Task: estimate the r2SCAN result for CoAg$_{5}$ [No. 123].
Answer: computed bandgap energy 0.00 eV

Task: estimate the HSEsol result for Hg4Se3S [Amm2] (at 1 GPa).
Answer: computed bandgap energy 0.00 eV

Q: What does mBEEF give for ZnBa$_{2}$F$_{6}$ [No. 164] (remark: doubtful)?
A: The hole effective mass m$_{h}$* harmonically averaged over directions is 3.534 mₑ.

Task: estimate the DD-r2SCANH result for CdCu$_{2}$SiSTe$_{2}$Se [No. 8] (under +2.4% shear between [100] and [010]).
Answer: computed bandgap energy 1.30 eV